Computed values

Within WC, TaMoCo$_{3}$Cu (#160) (remark: doubtful: the result may owe much to the strain of another method's geometry) is found to have a magnetic moment per atom of 0.6 μ_B/atom.
Within HSE12, SrSn$_{2}$Te$_{3}$ (#164) is found to have a K$_{0}$ of 41 GPa.
HfW3N2 (P4mm) was studied in hybrid DFT (HSE06), where its computed bandgap energy equals 0.0 eV.
Within DFT-LDA, NbGeO$_{4}$ (#82) is found to have a volume per atom of 20 A^3/atom.
TiNi2Al (Fm-3m) (-0.8% biaxial strain in the (001) plane) was studied in MACE-MPA-0 (machine-learned potential), where its volume per atom equals 13 A^3/atom.
CdSiP$_{2}$ chalcopyrite (under uniaxial strain of -2.4% in the [110] direction) was studied in GLLB-SC, where its conduction-band effective mass equals 0.35 mₑ.
CaYIr$_{2}$Ga (#44) was studied in MACE-MPA-0 (machine-learned potential), where its volume per atom equals 21 A^3/atom.
Within HSE12, ScSeF (P63mc) is found to have a computed bandgap energy of 3.2 eV.
FeCo$_{4}$Pt (#191) (+1.5% [0001]/[11$\bar{2}$0] shear strain) was studied in r²SCAN+rVV10 (remark: doubtful: the average over energy may be far from the value at the Fermi level itself, and can even change the other way), where its electronic DOS in a window of about ±0.2 eV centered on the Fermi energy equals 0.699 states/eV per atom.
Within hybrid DFT (HSE06), Ba$_{2}$BiTaO$_{6}$ (#148) (pressure: 2 GPa) is found to have a (V − V$_{0}$)/V$_{0}$ of -1.405 %.
Within BEEF-vdW, FeNi4Zn3 (P4/mmm) is found to have a magnetic moment per atom of 0.4 μ_B/atom.
LuScCu2O2Se2 (P4mm) (-1.5% uniaxial strain along [110]) was studied in DFT (r2SCAN), where its computed bandgap energy equals 1.5 eV.
Ti5Ge3Se (P63/mcm) was studied in MACE-MPA-0 (machine-learned potential), where its frequency of the lowest Γ-point optical mode (negative values denote imaginary frequencies) equals 36.33 cm^-1.
Sc2Co3In (P63/mmc) was studied in hybrid DFT (HSE06), where its magnetic moment per atom equals 0.7 μ_B/atom.
Within DFT (r2SCAN), CaRhBr$_{6}$ (#148) is found to have an electronic DOS in a window of about ±0.2 eV centered on the Fermi energy of 0.794 states/eV per atom.
Hf2TiW3C2 (P3m1) (+1.5% biaxial strain in the (0001) plane) was studied in DFT (r2SCAN), where its electronic DOS in a window of about ±0.2 eV centered on the Fermi energy equals 0.872 states/eV per atom, its strain energy E$_{s}$ equals 7.586 meV atom⁻¹ and its mean in-plane stress σ$_{∥}$ (positive = tensile) equals 5.535 GPa.
Within DFT (r2SCAN), NbRh$_{4}$Al (#216) (in the unit cell of NbCo$_{4}$Al) is found to have a K$_{0}$ of 636 GPa.
Within hybrid DFT (HSE06), ordered Mg$_{0.25}$Cd$_{0.75}$Se$_{0.25}$Te$_{0.75}$ (#156) (-3.6% (0001) biaxial strain, out-of-plane dimension fixed) is found to have a threshold energy for strong absorption (10 per micrometer) of 3.428 eV, a reflectivity R(λ = 589 nm) of 19.80 %, an index of refraction at 589 nm of 2.601, an extinction coefficient at 589 nm of 0.075, an index of refraction at 193 nm of 2.243 and an extinction coefficient at 193 nm of 2.202.
A sheet of CrOCl (-0.5% uniaxial strain in its plane, at right angles to a shortest lattice vector) was studied in DFT (PBEsol), where its maximum atom-resolved spin moment equals 2.381 μ_B, its strain energy E$_{s}$ equals 0.320 meV atom⁻¹ and its uniaxial stress (tension positive) equals -0.937 N/m.
Within hybrid DFT (HSE06), Mg4HgPbSe4Te2 (Cm) (-1.5% biaxial strain in the (010) plane) is found to have a computed bandgap energy of 1.7 eV.
Within N12, Ba$_{2}$CuAgSb$_{2}$ (#187) is found to have a volume per atom of 29 A^3/atom.
Within hybrid DFT (HSE06), SrCd$_{5}$Se$_{6}$ (#12) is found to have a volumetric mass density of 6.402 g/cm^3, an average nearest-neighbor distance ⟨d$_{NN}$⟩ of 2.789 Å, a lattice parameter a of 7.086 Å, a unit cell dimension b of 12.30 Å, a cell parameter along the c axis of 7.084 Å and a ∠(a, c) of the conventional cell of 109.2 deg.
Within BLYP, FeSnPb (Ima2) (spins alternating (110) planes) is found to have an electronic DOS in a window of about ±0.4 eV centered on the Fermi energy of 0.973 states/eV per atom and a maximum atom-resolved spin moment of 2.219 μ_B.
Mg2Hg2ZnTe5 (R3m) (R3m order with 25% unlike pairs) was studied in hybrid DFT (HSE06), where its computed bandgap energy equals 1.1 eV.
Within rVV10, C26H16O2 (P2/c) is found to have a formation energy from the elements of -0.1 eV/atom.
Ru$_{7}$Co (#225) was studied in BLYP, where its electronic DOS in a window of about ±0.2 eV centered on the Fermi energy equals 1.083 states/eV per atom.
Within r²SCAN+D4, Li$_{3}$PO$_{4}$ (#121) is found to have a conduction-band effective mass of 0.62 mₑ.
ordered Zn$_{0.5}$Cd$_{0.5}$Al$_{2}$O$_{4}$ (#216) (pressure: 8 GPa) was studied in N12-SX, where its computed direct band gap equals 5.511 eV.
Within rVV10, C$_{6}$H$_{6}$S$_{4}$ (#4) is found to have a conduction-band effective mass of 2.22 mₑ.
ordered In$_{0.6}$Ga$_{0.4}$P$_{0.6}$Sb$_{0.4}$ (#44) was studied in DFT (r2SCAN), where its formation energy from the elements equals -0.3 eV/atom.
SnCl$_{3}$Br (#31) (pressure: 0.5 GPa) was studied in rev-vdW-DF2, where its direction-averaged hole mass m$_{h}$ (harmonic mean) equals 1.766 mₑ.
SmCr$_{2}$Si$_{2}$ (#139) was studied in DFT (PBEsol), where its formation energy from the elements equals -0.3 eV/atom.